Relaxed structures from a DFT study of the reaction Si2Cl6* → SiCl2SiCl3* + Cl* on Si-terminated NbSi2(10-12) precovered with 5.2 I per nm²

They can include metastable forms and reference structures, such as a clean host or a free molecule. Learned potentials proposed many of the starting structures, and made any amorphous part.

A slab (I8Nb27Si60), relaxed in rev-vdW-DF2 with the first 45 atoms held:
95
Lattice="14.3393 0 0 -4.658 10.7008 0 0 0 27.5" pbc="T T F"
Si 10.837 1.617 6
Si 6.56 2.243 6.037
Si -0.275 5.184 6
Si 9.787 5.81 6.037
Si 2.952 8.751 6
Si -1.325 9.377 6.037
Si 13.782 0.504 6.487
Si 2.67 4.071 6.487
Si 5.897 7.638 6.487
Nb 8.364 0.541 6.881
Si 4.105 1.081 6.863
Nb 11.592 4.108 6.881
Si 7.332 4.648 6.863
Nb 0.479 7.674 6.881
Si 10.559 8.215 6.863
Nb 0.284 2.986 7.313
Nb 3.511 6.553 7.313
Nb 6.738 10.12 7.313
Nb 1.702 0.082 7.744
Nb 4.929 3.648 7.744
Nb 8.156 7.215 7.744
Si 9.119 3.031 7.763
Si -1.993 6.598 7.763
Si 1.234 10.165 7.763
Si 12.238 1.901 8.138
Si 1.126 5.468 8.138
Si 4.353 9.035 8.138
Si 6.803 2.023 8.588
Si 2.526 2.649 8.626
Si 10.03 5.59 8.588
Si 5.753 6.216 8.626
Si -1.082 9.157 8.588
Si 8.981 9.783 8.626
Si 9.748 0.911 9.076
Si -1.364 4.478 9.076
Si 1.863 8.045 9.076
Nb 4.331 0.947 9.47
Si 0.071 1.487 9.451
Nb 7.558 4.514 9.47
Si 3.298 5.054 9.451
Nb 10.785 8.081 9.47
Si 6.525 8.621 9.451
Nb 10.589 3.393 9.901
Nb -0.523 6.96 9.901
Nb 2.704 10.526 9.901
Nb 12.008 0.495 10.281
Si 5.093 3.433 10.326
Nb 0.903 4.073 10.285
Si 8.323 7.001 10.323
Nb 4.127 7.636 10.287
Si -2.787 10.566 10.322
Si 8.221 2.296 10.706
Si 11.453 5.859 10.707
Si 0.339 9.432 10.703
Si 12.83 3.049 11.123
Si 1.727 6.638 11.148
Si 4.952 10.202 11.147
Si 2.686 2.41 11.237
Si 5.916 5.978 11.24
Si 9.142 9.546 11.24
Si 5.735 1.31 11.749
Si 8.953 4.879 11.743
Si -2.145 8.444 11.743
Nb 0.279 1.381 11.999
Nb 3.504 4.955 11.992
Nb 6.731 8.522 11.993
Si 10.482 1.861 12.182
Si -0.623 5.429 12.185
Si 2.588 8.991 12.175
Nb 3.353 0.206 12.435
Nb 6.574 3.774 12.442
Nb 9.805 7.343 12.438
Nb 8.004 0.811 12.841
Nb 0.123 7.95 12.838
Si 12.249 0.317 12.91
Si 1.186 3.94 12.907
Nb 11.213 4.397 12.866
Si 4.388 7.496 12.908
Si 4.208 2.752 13.111
Si 7.444 6.327 13.111
Si -3.654 9.882 13.102
Si -1.167 2.888 13.527
Si 8.905 3.105 13.515
Si -2.197 6.697 13.515
Si 1.024 10.252 13.513
Si 2.141 6.482 13.735
Si 5.306 9.979 13.734
I 3.13 1.507 15.126
I 6.378 5.094 15.11
I 9.624 8.653 15.118
I 6.924 0.461 15.559
I 10.128 4.034 15.588
I -0.941 7.605 15.561
I 2.562 5.84 16.171
I 5.769 9.378 16.174
